Crystal, Space group, Theory, Result
CH7N9, P21/c, r2SCAN+rVV10, Bader volume averaged over C sites 4.1 Å^3; Bader volume averaged over H sites 3.1 Å^3; Bader volume averaged over N sites 13.9 Å^3
Ti4C2PS, P-6m2, r²SCAN, Bader volume averaged over Ti sites 8.7 Å^3; Bader volume averaged over C sites 13.6 Å^3; Bader volume averaged over P sites 19.5 Å^3; Bader volume averaged over S sites 19.0 Å^3
Fr2LiNbSe4, Fddd, r2SCAN+rVV10, Bader volume averaged over Fr sites 44.8 Å^3; Bader volume averaged over Li sites 3.7 Å^3; Bader volume averaged over Nb sites 15.6 Å^3; Bader volume averaged over Se sites 44.1 Å^3
Au3Pt2La4, P-3m1, r²SCAN, Bader volume averaged over La sites 21.7 Å^3; Bader volume averaged over Pt sites 28.7 Å^3; Bader volume averaged over Au sites 26.2 Å^3
ThSrAs2, R-3m, r2SCAN+rVV10, Bader volume averaged over Sr sites 19.8 Å^3; Bader volume averaged over Th sites 23.3 Å^3; Bader volume averaged over As sites 37.0 Å^3
Pu3AgTl4S8, R-3m, r2SCAN+rVV10, Bader volume averaged over Tl sites 29.2 Å^3; Bader volume averaged over Ag sites 19.1 Å^3; Bader volume averaged over Pu sites 19.3 Å^3; Bader volume averaged over S sites 26.9 Å^3
SiC3H9Cl, P21/m, r2SCAN+rVV10, Bader volume averaged over Si sites 4.6 Å^3; Bader volume averaged over C sites 14.8 Å^3; Bader volume averaged over H sites 7.1 Å^3; Bader volume averaged over Cl sites 33.6 Å^3
BiCdSb, P1, r2SCAN+rVV10, Bader volume averaged over Cd sites 23.9 Å^3; Bader volume averaged over Bi sites 31.1 Å^3; Bader volume averaged over Sb sites 31.6 Å^3
SrSiAs2, I-42d, r2SCAN+rVV10, Bader volume averaged over Sr sites 20.4 Å^3; Bader volume averaged over Si sites 13.0 Å^3; Bader volume averaged over As sites 33.4 Å^3
Al3Y3Ge2, Cmcm, r²SCAN, Bader volume averaged over Y sites 17.4 Å^3; Bader volume averaged over Al sites 18.4 Å^3; Bader volume averaged over Ge sites 32.2 Å^3
GaZn14Ag, Amm2, r²SCAN, Bader volume averaged over Ag sites 18.0 Å^3; Bader volume averaged over Zn sites 14.6 Å^3; Bader volume averaged over Ga sites 16.1 Å^3
Zn2Pd6B, Fm-3m, r²SCAN, Bader volume averaged over Pd sites 16.1 Å^3; Bader volume averaged over Zn sites 12.2 Å^3; Bader volume averaged over B sites 5.3 Å^3
YHfCo2, P4/mmm, r²SCAN, Bader volume averaged over Y sites 15.4 Å^3; Bader volume averaged over Hf sites 14.4 Å^3; Bader volume averaged over Co sites 20.0 Å^3
Zn2MgLa3, P4/mmm, r²SCAN, Bader volume averaged over La sites 27.9 Å^3; Bader volume averaged over Mg sites 29.0 Å^3; Bader volume averaged over Zn sites 27.9 Å^3
Sn4Pt2Mn, R-3m, r²SCAN, Bader volume averaged over Mn sites 14.1 Å^3; Bader volume averaged over Pt sites 24.3 Å^3; Bader volume averaged over Sn sites 22.2 Å^3
Sr2TlNaCl6, R3, r2SCAN+rVV10, Bader volume averaged over Na sites 9.7 Å^3; Bader volume averaged over Tl sites 33.0 Å^3; Bader volume averaged over Sr sites 19.0 Å^3; Bader volume averaged over Cl sites 37.0 Å^3
Ge4Se3S, Pmn21, r²SCAN, Bader volume averaged over Ge sites 19.1 Å^3; Bader volume averaged over Se sites 27.6 Å^3; Bader volume averaged over S sites 25.6 Å^3
ThCeBa2S6, P21/c, r2SCAN+rVV10, Bader volume averaged over Ba sites 27.6 Å^3; Bader volume averaged over Ce sites 18.2 Å^3; Bader volume averaged over Th sites 20.6 Å^3; Bader volume averaged over S sites 32.5 Å^3
IrRh, C2/m, r²SCAN, Bader volume averaged over Rh sites 13.2 Å^3; Bader volume averaged over Ir sites 14.8 Å^3
Ni9SiSb2, P4/mmm, r²SCAN, Bader volume averaged over Ni sites 11.0 Å^3; Bader volume averaged over Si sites 11.2 Å^3; Bader volume averaged over Sb sites 16.0 Å^3
CuRuGd, Imma, r²SCAN, Bader volume averaged over Gd sites 16.8 Å^3; Bader volume averaged over Ru sites 19.8 Å^3; Bader volume averaged over Cu sites 14.8 Å^3
NpTlK2Cl6, P21/c, r2SCAN+U, Bader volume averaged over K sites 22.7 Å^3; Bader volume averaged over Tl sites 32.8 Å^3; Bader volume averaged over Np sites 21.1 Å^3; Bader volume averaged over Cl sites 37.2 Å^3
K3RbCs4F8, R-3m, r²SCAN, Bader volume averaged over Cs sites 34.4 Å^3; Bader volume averaged over Rb sites 25.8 Å^3; Bader volume averaged over K sites 20.7 Å^3; Bader volume averaged over F sites 18.3 Å^3
Al4Pd2Y, Pnma, r²SCAN, Bader volume averaged over Y sites 15.4 Å^3; Bader volume averaged over Pd sites 30.9 Å^3; Bader volume averaged over Al sites 11.0 Å^3
Pb2BO3Br, P321, r²SCAN, Bader volume averaged over Pb sites 27.0 Å^3; Bader volume averaged over B sites 1.5 Å^3; Bader volume averaged over O sites 15.7 Å^3; Bader volume averaged over Br sites 40.8 Å^3
Mn6Ge5, C2/m, r²SCAN, Bader volume averaged over Mn sites 12.0 Å^3; Bader volume averaged over Ge sites 18.4 Å^3
C12H8CdI2N4O, P21, r2SCAN+rVV10, Bader volume averaged over Cd sites 19.2 Å^3; Bader volume averaged over C sites 9.9 Å^3; Bader volume averaged over O sites 14.3 Å^3; Bader volume averaged over N sites 14.4 Å^3; Bader volume averaged over H sites 6.7 Å^3; Bader volume averaged over I sites 55.0 Å^3
InCu3La4, Pmm2, r²SCAN, Bader volume averaged over La sites 27.4 Å^3; Bader volume averaged over Cu sites 24.0 Å^3; Bader volume averaged over In sites 32.5 Å^3
BeRb2Te2, Ibam, r2SCAN+rVV10, Bader volume averaged over Rb sites 30.8 Å^3; Bader volume averaged over Be sites 3.4 Å^3; Bader volume averaged over Te sites 55.9 Å^3
URbF5, P21/c, r2SCAN+U, Bader volume averaged over Rb sites 26.0 Å^3; Bader volume averaged over U sites 15.4 Å^3; Bader volume averaged over F sites 14.6 Å^3
CrNbGe, P-62m, r²SCAN, Bader volume averaged over Nb sites 15.7 Å^3; Bader volume averaged over Cr sites 12.2 Å^3; Bader volume averaged over Ge sites 18.7 Å^3
Tl3KRb2F6, C2/m, r²SCAN, Bader volume averaged over Rb sites 25.4 Å^3; Bader volume averaged over K sites 19.4 Å^3; Bader volume averaged over Tl sites 29.2 Å^3; Bader volume averaged over F sites 16.6 Å^3